With DFT-PBEsol, we obtain for RhCd2 (P4/mmm) (-0.8% biaxial strain in the (001) plane) a strain perpendicular to the (001) plane of 0.732 %.
Calculations on anatase titanium dioxide (+2% biaxial strain in the (001) plane) with DFT-PBEsol yield a strain perpendicular to the (001) plane of -2.772 %.
With DFT-PBEsol, we obtain for Na3Cu5O4 (Cm, No. 8) (-1.6% biaxial strain in the (001) plane) (remark: doubtful) a strain perpendicular to the (001) plane of 2.038 %.
Calculations on Sc2TaNbO8 (I-4) (-1% biaxial strain in the (001) plane) with DFT-r2SCAN yield a strain perpendicular to the (001) plane of 0.601 %.
With DFT-PBE, we obtain for Au2ClBr (I4_1md, No. 109) (-1.2% biaxial strain in the (001) plane) a strain perpendicular to the (001) plane of 1.000 %.
With DFT-PBE, we obtain for HZO (P-4m2, No. 115) (+3.6% biaxial strain in the (001) plane) a strain perpendicular to the (001) plane of -1.202 %.
Calculations on W3MoO12 (P4mm, No. 99) (+0.8% biaxial strain in the (001) plane) with DFT-PBE yield a strain perpendicular to the (001) plane of -0.855 %.
With DFT-PBEsol, we obtain for Na2Mg2CS (P4mm, No. 99) (-1.5% biaxial strain in the (001) plane) a strain perpendicular to the (001) plane of 0.963 %.
With DFT-PBE, we obtain for Fe3Ni5Zn2 (P4/mmm, No. 123) (-0.75% biaxial strain in the (001) plane) a strain perpendicular to the (001) plane of 0.903 %.
With DFT-PBEsol, we obtain for HfZrNbN3 (I4mm, No. 107) (+0.8% biaxial strain in the (001) plane) a strain perpendicular to the (001) plane of -0.309 %.
With DFT-PBEsol, we obtain for stannite Cu2CdSnSe4 (I-42m) (+1% biaxial strain in the (001) plane) (remark: doubtful) a strain perpendicular to the (001) plane of -1.296 %.
Calculations on Sr2HfZrO6 (I4/m) (+1.6% biaxial strain in the (001) plane) with DFT-PBEsol yield a strain perpendicular to the (001) plane of -0.763 %.
Calculations on Hf3ZrO8 (P-42m, No. 111) (-1.2% biaxial strain in the (001) plane) with DFT-PBEsol yield a strain perpendicular to the (001) plane of 0.552 %.
Calculations on NbNO (I4_1md, No. 109) (+3% biaxial strain in the (001) plane) with DFT-PBEsol yield a strain perpendicular to the (001) plane of -3.922 %.
With PBE+D3(BJ), we obtain for alpha-HgI2 (P42/nmc) (-1.2% biaxial strain in the (001) plane) a strain perpendicular to the (001) plane of 1.681 %.
With DFT-r2SCAN, we obtain for PdPb2 (I4/mcm, No. 140) (+4.5% biaxial strain in the (001) plane) a strain perpendicular to the (001) plane of -3.802 %.